Calculated properties

With SCAN, we obtain for Ni1 Pt2 Ta1 (I4/mmm) (remark: doubtful: it includes the strain energy of another functional's geometry) a ΔE relative to Pmmn of 7.54 meV/atom.

Calculations on wurtzite indium monoarsenide (P6_3mc) (+2% uniaxial strain along [0001]) with DFT (r2SCAN) yield a strain energy E_s of 3.499 meV/atom and a uniaxial normal stress (compression negative) of 1.966 GPa.

With DFT (r2SCAN), we obtain for Cr1 I1 O6 Tl1 (C2) (spins parallel) a magnetization M of 0.22 Bohr magnetons per atom.

With DFT (r2SCAN), we obtain for Ag3 La2 Pt3 (Amm2) (on the lattice of La2Pt3Hg3) a DOS near E_F (about ±0.2 eV) of 0.492 states/eV per atom.

With PET-OMat-S+D3(BJ) (machine-learned potential), we obtain for C1 Cl2 Se4 (Pna2_1) a bulk elastic modulus of 12 GPa.

Calculations on Li1 Na1 S4 Sb1 Sc1 (P2/m) with hybrid DFT (HSE06) yield an electron band mass of 0.49 m_0.

Calculations on hafnium triselenide (P2_1/m) (+1% uniaxial strain along [100]) with HSE06+D3 yield a longest Se bond length in the first coordination shell of 2.877 angstrom and an average transverse strain of -0.112 %.

With mBEEF, we obtain for Cl6 Ga1 In1 Mn1 (P312) (spins ferromagnetic) a maximum spin magnetic moment on a single atom of 4.559 Bohr magnetons.